Simulation summary

- clean Cu(111) vs. amorphous SiO$_{2}$ with 4.1 OH/nm², initial uptake of dichlorobis(cyclopentadienyl)hafnium after the inhibitor aniline (100 Pa; a full layer wherever it stays), p$_{precursor}$ = 10 Pa: transition-state theory on r2SCAN+rVV10 (no better than guessing on published processes) (remark: this method missed its lab check on sticking probabilities; first steps on ideal surfaces, not a film's selectivity; one patch of a glass that a learned potential made; the limits are for a further step that takes 1 s or no time; the reference surface relaxed to a lower form; the slab has a lower form; this approach missed its lab check on selectivity; uptake on Cu(111) may be too low; uptake on SiO2 may be too low) lower limit of log10 of the uptake rate on Cu(111) over that on SiO2 (350 °C) -1.7, upper limit of log10 of the uptake rate on Cu(111) over that on SiO2 (350 °C) 3.4